DFT results

| Crystal | Space group | Case | Method | Remark | ΔE relative to Pnma [meV/atom] |
|---|---|---|---|---|---|
| cotunnite-type SnCl₂ | Pnma | started as P21/c | rev-vdW-DF2 | - | -0.01 |
| ZrPdSi | P63mc | - | rSCAN | doubtful: it includes the strain energy of another functional's geometry | 131.0 |
| Ni2Ge | P4/nmm | - | LDA (VWN) | doubtful: it includes the strain energy of another functional's geometry | 41.50 |
| Bi | P6₃/mmc | - | RPA@r2SCAN | doubtful: it includes the strain energy of another functional's geometry | 88.91 |
| LuFeSi | P-62m | - | r2SCAN+SOC | doubtful: it includes the strain energy of another functional's geometry | -40.46 |
| CSe2 | P42/mnm | - | LAK | doubtful: it includes the strain energy of another functional's geometry | 19.96 |
| zinc-blende HgO | - | - | r2SCAN-L | doubtful: it includes the strain energy of another functional's geometry | 130.4 |
| CO2 | P42/mnm | - | SCAN | doubtful: it includes the strain energy of another functional's geometry | -4.69 |
| USb₂ | Pa3̄ | - | LDA | doubtful: it includes the strain energy of another functional's geometry | 566.5 |
| IrGe | P6₃/mmc | - | RPA@r2SCAN | - | 69.24 |
| HfSe2 | P63/mmc | - | MS2 | doubtful: it includes the strain energy of another functional's geometry | -29.80 |
| WP | I4₁md | - | HSEsol | doubtful: it includes the strain energy of another functional's geometry | 13.84 |